{"compound": "Mg3Au2Zn2", "space_group": "Cmmm", "system": "neutral H interstitial, 28-atom cell", "method": "r²SCAN+D4", "remark": "doubtful", "density of states within about 0.4 eV of the Fermi level [states/eV per atom]": 0.239}
{"compound": "Mg₄ZrNb₃N₈", "space_group": "R3̄m, No. 166", "method": "optB88-vdW", "density of states within about 0.4 eV of the Fermi level [states/eV per atom]": 0.289}
{"compound": "HfZr2NbN4", "space_group": "R-3m", "method": "r2SCAN meta-GGA", "density of states within about 0.4 eV of the Fermi level [states/eV per atom]": 0.341}
{"compound": "YbCu2", "space_group": "P63/mmc", "method": "DFT (PBEsol)", "remark": "doubtful: the average over energy may be far from the value at the Fermi level itself, and can even change the other way", "density of states within about 0.4 eV of the Fermi level [states/eV per atom]": 2.778}
{"compound": "TiMo₂Mn", "space_group": "F4̄3m, No. 216", "system": "Ni(Mn), 1 out of 8", "method": "mBEEF", "density of states within about 0.4 eV of the Fermi level [states/eV per atom]": 0.720}
{"compound": "TaWMo₅", "space_group": "I4mm, No. 107", "system": "Hf(Mo) (site 1 of 5), 1 out of 25", "method": "DFT (PBEsol)", "density of states within about 0.4 eV of the Fermi level [states/eV per atom]": 0.520}
{"compound": "BaRhB", "space_group": "P4/nmm", "method": "HSE06 hybrid DFT", "density of states within about 0.4 eV of the Fermi level [states/eV per atom]": 0.406}
{"compound": "NiAuTe4", "space_group": "P2/m", "system": "As substituting for Au, 1 in 4", "method": "r2SCAN meta-GGA", "density of states within about 0.4 eV of the Fermi level [states/eV per atom]": 0.487}
{"compound": "HfCrCo", "space_group": "Amm2, No. 38", "system": "V(Cr)⁰ (next to 2 Co, 4 Cr and 6 Hf), 36 atoms/cell", "method": "r²SCAN+rVV10", "density of states within about 0.4 eV of the Fermi level [states/eV per atom]": 1.054}
{"compound": "ordered TaVGe₀.₅Si₀.₅", "space_group": "P4mm, No. 99", "system": "Al(Ge), 1 out of 4", "method": "HISS", "density of states within about 0.4 eV of the Fermi level [states/eV per atom]": 0.308}
{"compound": "La₂AsBi", "space_group": "R3̄m, No. 166", "system": "S(Bi), 1 out of 7", "method": "DFT (PBEsol)", "remark": "doubtful: the average over energy may be far from the value at the Fermi level itself, and can even change the other way", "density of states within about 0.4 eV of the Fermi level [states/eV per atom]": 0.223}
{"compound": "Mo₃Co", "space_group": "Pm3̄n, No. 223", "method": "r2SCAN meta-GGA", "density of states within about 0.4 eV of the Fermi level [states/eV per atom]": 0.876, "spin polarisation near the Fermi level [%]": -19.22, "largest spin moment on one atom [μB]": 1.584}
{"compound": "ZrAuZn₂", "space_group": "F4̄3m, No. 216", "system": "Cd(Zn) (next to 4 Au and 4 Zn), 1 out of 16", "method": "AM05", "density of states within about 0.4 eV of the Fermi level [states/eV per atom]": 0.348}
{"compound": "Ti₃Nb₂CN₄", "space_group": "I4mm, No. 107", "system": "Ti(Nb)⁰ (next to 1 C and 5 N), 50 atoms/cell", "method": "r2SCAN meta-GGA", "density of states within about 0.4 eV of the Fermi level [states/eV per atom]": 0.397}
{"compound": "RuRh2Co2Al5", "space_group": "Cm", "system": "Cd substituting for Al (next to 6 Al, 3 Co, 4 Rh and 1 Ru), 1 in 15", "method": "DFT (PBEsol)", "remark": "doubtful: it relaxed to a cell whose proportions differ from the given one's by over 8%", "density of states within about 0.4 eV of the Fermi level [states/eV per atom]": 0.308}
{"compound": "La₃Ni₈Sn", "space_group": "Cm, No. 8", "system": "V(Ni)⁰ (site 4 of 4), 36 atoms/cell", "method": "DFT-LDA", "density of states within about 0.4 eV of the Fermi level [states/eV per atom]": 0.766}
{"compound": "Rh₂Pt", "space_group": "Pnma, No. 62", "method": "HSE06 hybrid DFT", "density of states within about 0.4 eV of the Fermi level [states/eV per atom]": 1.090}
{"compound": "CrSi4P4", "space_group": "P1", "method": "MS-PBEl", "density of states within about 0.4 eV of the Fermi level [states/eV per atom]": 0.181, "spin polarisation near the Fermi level [%]": -98.95, "largest spin moment on one atom [μB]": 2.132}
{"compound": "NbAu₂", "space_group": "P6/mmm, No. 191", "system": "Cd(Nb), 1 out of 9", "method": "HISS", "density of states within about 0.4 eV of the Fermi level [states/eV per atom]": 0.299}
{"compound": "ScZrTe", "space_group": "P4/nmm", "system": "Hf substituting for Sc, 1 in 8", "method": "HISS", "density of states within about 0.4 eV of the Fermi level [states/eV per atom]": 0.487}
{"compound": "MgPt₅Ga", "space_group": "P4/mmm, No. 123", "system": "In(Ga), 1 out of 4", "method": "HSE06 hybrid DFT", "density of states within about 0.4 eV of the Fermi level [states/eV per atom]": 0.551}
{"compound": "SrZn₃Ga₂", "space_group": "P6/mmm, No. 191", "system": "Zn(Ga)⁰, 36 atoms/cell", "method": "HSE06 hybrid DFT", "density of states within about 0.4 eV of the Fermi level [states/eV per atom]": 0.266}
{"compound": "LuCuAl", "space_group": "P31m, No. 157", "method": "HSE06 hybrid DFT", "density of states within about 0.4 eV of the Fermi level [states/eV per atom]": 0.397}
{"compound": "SrRuGe₃", "space_group": "P6₃/mmc, No. 194", "system": "Geᵢ⁰, 30 atoms/cell", "method": "DFT (PBEsol)", "remark": "doubtful: the average over energy may be far from the value at the Fermi level itself, and can even change the other way", "density of states within about 0.4 eV of the Fermi level [states/eV per atom]": 0.268}
{"compound": "YIrZn", "space_group": "Cmcm", "system": "Co substituting for Ir, 1 in 12", "method": "HSE06 hybrid DFT", "density of states within about 0.4 eV of the Fermi level [states/eV per atom]": 0.393}
{"compound": "VPd₃Te₈", "space_group": "C2/m, No. 12", "system": "Br(Te) (site 1 of 3), 1 out of 24", "method": "r2SCAN meta-GGA", "remark": "not the ground state", "density of states within about 0.4 eV of the Fermi level [states/eV per atom]": 0.507, "spin polarisation near the Fermi level [%]": 22.82, "net spin moment of the cell [μB]": 6.282, "largest spin moment on one atom [μB]": 2.150}
{"compound": "V₅Mo₄", "space_group": "I4/mmm, No. 139", "method": "r²SCAN+SOC", "density of states within about 0.4 eV of the Fermi level [states/eV per atom]": 0.949}
{"compound": "Ti3WMo2B4", "space_group": "Amm2", "system": "neutral Mo-on-Ti antisite (12-fold site), 30-atom cell", "method": "DFT (PBEsol)", "density of states within about 0.4 eV of the Fermi level [states/eV per atom]": 0.350}
{"compound": "LaAuBi₂", "space_group": "P4/nmm, No. 129", "system": "Lu(La), 1 out of 8", "method": "DFT (PBEsol)", "density of states within about 0.4 eV of the Fermi level [states/eV per atom]": 0.442}
{"compound": "Mg6AuBi2", "space_group": "P-62m", "system": "neutral Bi-on-Mg antisite (10-fold site), 27-atom cell", "method": "DFT-LDA", "density of states within about 0.4 eV of the Fermi level [states/eV per atom]": 0.305}
{"compound": "Hf3Ti3VN7", "space_group": "R3m", "system": "Mo substituting for Hf (site 1 of 3), 11.1% Mo", "method": "DFT (PBEsol)", "remark": "doubtful: the cells may differ in a second way, such as a distortion that only some of them made, so their differences needn't come from the stated change", "density of states within about 0.4 eV of the Fermi level [states/eV per atom]": 0.416}
{"compound": "Y₃Pd₄Ga₄", "space_group": "Immm, No. 71", "method": "r2SCAN meta-GGA", "density of states within about 0.4 eV of the Fermi level [states/eV per atom]": 0.526}